Computed values

* MgSc₂CSb in P2/m, B dopant on a C site (B_C), 1 in every 6 substituted: OFR2 (remark: doubtful: it includes the strain energy of another functional's geometry) ΔE_sub 0.75 eV